DFT results

At the DFT-PBE level, Ta2Nb4AsP5 in No. 8 shows a calculated band gap of 0.0 eV.
At the PBEsol+D3(BJ) level, InAlP2 in P-4m2 (-1% uniaxial strain along [001]) shows a calculated band gap of 1.5 eV. In experiments on Al0.5In0.5P (alloy, F-43m), the smallest direct gap is 2.61 eV (film, 6e+17 carriers per cm³, p-type cladding layer in laser structure, photoreflectance).
At the DFT-PBE level, BaSnHf2O6 in P4/mmm (remark: doubtful) shows a hole effective mass (harmonic mean over directions) of 1.431 mₑ.
At the DFT-PBE level, ordered Na0.5Li0.5Cl in No. 123 shows an electron effective mass m* of 0.43 mₑ.